Calculated properties

Q: What does r2SCAN+rVV10 give for the ligand transfer O* + MoF6 → O-MoF5* + F*, which hands F to a top Ti atom (originally bonded to 5 O) on bare rutile TiO2(110) (1.15 nm² cell) (remark: not checked against measurements; a barrierless path may exist; its electronic state is in doubt; sensitive to the slab's thickness)?
A: The energy barrier from the adsorbed state is 0.43 eV and the overall barrier height, max(E_j − E_i) for state j after state i is 0.43 eV.

Q: What does HISS give for Sr on La's site in hexagonal La2O3 (P-3m1) (net spin 2 μB at charge +1 and 1 μB at charge 0) (remark: the same atoms are lower as another defect; the host also self-traps holes; such values missed their lab check)?
A: The E_abs for hole photoemission to the valence band from q = +1 (vertical) is 2.09 eV.

Task: estimate the BEEF-vdW on rev-vdW-DF2 geometries result for an ordered monolayer of the carboxylic acid C7H5F9O2 (R-COOH → RCOO* + ½ H2, R = 1H,1H,2H,2H-perfluorohexyl) on bare (110)-oriented molybdenum surface (1-molecule cell, 3.58 molecules/nm²) (remark: not checked against measurements; a carboxylate has bent over, and binds through its carbon too).
Answer: ΔE_rxn per molecule (vs uncoated surface + gas, negative if favourable) -2.23 eV

Q: What does r2SCAN+rVV10 give for the reaction SiH2(NHtBu)2 → SiH2(NHtBu)* + NHtBu* (dissociative adsorption) on Si(100) p(2×2) with buckled dimers and no adsorbates (1.18 nm² surface cell)?
A: The length of the new Si-Si bond in the product is 2.33 Å and the new N-Si bond length in the product is 1.73 Å.